formula & space group & case & method & remark & result \\
\hline
Fe3Mn2 & - & slab model of the (100) surface, about 10 Å thick ({211} on the underlying cubic axes) & DFT-LDA & - & average DOS within approximately ±0.2 eV of the Fermi level 1.636 states/eV per atom \\
L12 In3Y & - & (111) surface, 5.4 Å film & DFT-LDA & doubtful & average DOS within approximately ±0.2 eV of the Fermi level 0.697 states/eV per atom \\
Al3NiPt & P3m1 & - & DFT (PBE) & - & average DOS within approximately ±0.2 eV of the Fermi level 0.215 states/eV per atom; Voigt–Reuss–Hill shear modulus 75.64 GPa; Hill-averaged Young's modulus 192.4 GPa; elastic constant C11 227.6 GPa; elastic constant C12 95.15 GPa; elastic constant C13 82.32 GPa \\
Pt3Hg & Pm-3m & (111) surface, 11.6 Å film & DFT-LDA & - & average DOS within approximately ±0.2 eV of the Fermi level 1.034 states/eV per atom \\
TaMoN2 & Imm2 & (100) surface, 7.2 Å film & DFT (PBEsol) & - & average DOS within approximately ±0.2 eV of the Fermi level 0.535 states/eV per atom \\
CrB-type calcium monosilicide & Cmcm & (001) surface, 11.7 Å film & revPBE & doubtful & average DOS within approximately ±0.2 eV of the Fermi level 0.221 states/eV per atom \\
titanium diantimonide & I4/mcm & (101) surface, 10.8 Å film & DFT-LDA & - & average DOS within approximately ±0.2 eV of the Fermi level 0.629 states/eV per atom \\
MnP-type platinum monosilicide & - & (100) surface, 5.6 Å film & DFT (PBE) & - & average DOS within approximately ±0.2 eV of the Fermi level 0.547 states/eV per atom \\
CoNiSi2 & Pmm2 & - & DFT (PBEsol) & - & average DOS within approximately ±0.2 eV of the Fermi level 0.400 states/eV per atom; avg. Fermi velocity vF 3.709 10⁵ m/s; spin polarisation near the Fermi level -19.44 %; maximum local spin moment 0.273 μB \\
GeNiPdSi & Pmm2 & - & DFT (PBEsol) & - & average DOS within approximately ±0.2 eV of the Fermi level 0.293 states/eV per atom; avg. Fermi velocity vF 6.492 10⁵ m/s; Voigt–Reuss–Hill shear modulus 44.14 GPa; Hill-averaged Young's modulus 121.4 GPa; Poisson's ratio (Voigt–Reuss–Hill average) 0.376; polycrystalline longitudinal sound velocity 5.188 km s⁻¹ \\
CuO2Sn & P4mm & 2D sheet, 1 layer & PBE+U+D3 & doubtful & average DOS within approximately ±0.2 eV of the Fermi level 0.230 states/eV per atom \\
NdRh2Si2 & I4/mmm & (100) surface, 8.0 Å film & DFT (PBEsol) & - & average DOS within approximately ±0.2 eV of the Fermi level 0.538 states/eV per atom \\
Mo5W & C2/m & (100) surface, 11.5 Å film & rev-vdW-DF2 & - & average DOS within approximately ±0.2 eV of the Fermi level 0.764 states/eV per atom \\
Al2CoCu & P4/mmm & - & DFT (PBEsol) & - & average DOS within approximately ±0.2 eV of the Fermi level 0.445 states/eV per atom; avg. Fermi velocity vF 4.904 10⁵ m/s; spin polarisation near the Fermi level 1.93 %; maximum local spin moment 0.364 μB \\
Cr & Im-3m & (001) surface, 5.6 Å film & DFT (PBEsol) & doubtful & average DOS within approximately ±0.2 eV of the Fermi level 1.494 states/eV per atom \\
B2 CoFe & Pm-3m & (110) surface, 8.0 Å film & DFT (PBE) & - & average DOS within approximately ±0.2 eV of the Fermi level 0.662 states/eV per atom; spin polarisation near the Fermi level -61.99 %; maximum local spin moment 2.881 μB \\
TiB & Pnma & (001) surface, 4.5 Å film & DFT (PBE) & - & average DOS within approximately ±0.2 eV of the Fermi level 1.001 states/eV per atom \\
monteponite (cadmium monoxide) & - & (110) surface, 6.7 Å film & WC & doubtful & average DOS within approximately ±0.2 eV of the Fermi level 0.138 states/eV per atom \\
GeSi5Ta3 & - & slab model of the (001) surface, about 13 Å thick ({0001} on the underlying hexagonal axes), with Sn for the outermost Si & DFT (PBEsol) & - & average DOS within approximately ±0.2 eV of the Fermi level 0.628 states/eV per atom \\
rock-salt vanadium(IV) carbide & - & - & revPBE & - & average DOS within approximately ±0.2 eV of the Fermi level 0.548 states/eV per atom; avg. Fermi velocity vF 4.763 10⁵ m/s \\
vanadium metal & Im-3m & - & r2SCAN meta-GGA & - & average DOS within approximately ±0.2 eV of the Fermi level 1.658 states/eV per atom; avg. Fermi velocity vF 4.141 10⁵ m/s \\
MoRe2Ti & Fm-3m & (110) surface, 11.0 Å film & DFT (PBE) & - & average DOS within approximately ±0.2 eV of the Fermi level 0.893 states/eV per atom \\
fluorite-type CoSi2 & Fm-3m & (111) surface, 18.4 Å film & RPBE & - & average DOS within approximately ±0.2 eV of the Fermi level 0.476 states/eV per atom \\
Al2Si & P-3m1 & - & LDA (VWN) & - & average DOS within approximately ±0.2 eV of the Fermi level 0.403 states/eV per atom; avg. Fermi velocity vF 13.63 10⁵ m/s \\
Al2CoNi & - & slab model of the (110) surface, about 8 Å thick & BLYP & - & average DOS within approximately ±0.2 eV of the Fermi level 0.619 states/eV per atom \\
gamma-TiAl & P4/mmm & - & DFT-LDA & - & average DOS within approximately ±0.2 eV of the Fermi level 0.897 states/eV per atom; avg. Fermi velocity vF 3.702 10⁵ m/s \\
CoFeN & Pmn2_1 & - & DFT (PBE) & - & average DOS within approximately ±0.2 eV of the Fermi level 0.977 states/eV per atom; spin polarisation near the Fermi level -13.11 %; maximum local spin moment 1.610 μB \\
CHfNZr & P2_1/m & - & DFT (PBEsol) & - & average DOS within approximately ±0.2 eV of the Fermi level 0.254 states/eV per atom \\
AgAl2NiRu & I4mm & (110) surface, 8.4 Å film & DFT (PBEsol) & - & average DOS within approximately ±0.2 eV of the Fermi level 0.459 states/eV per atom \\
PdRu3 & Pm-3m & (111) surface, 8.7 Å film & DFT (PBE) & - & average DOS within approximately ±0.2 eV of the Fermi level 1.539 states/eV per atom \\
RuO2 & P42/mnm & (001) surface, 15.5 Å film & DFT (PBEsol) & - & average DOS within approximately ±0.2 eV of the Fermi level 0.492 states/eV per atom \\
AgAu2Sn & Cmcm & (001) surface, 9.8 Å film & DFT (PBEsol) & doubtful & average DOS within approximately ±0.2 eV of the Fermi level 0.348 states/eV per atom \\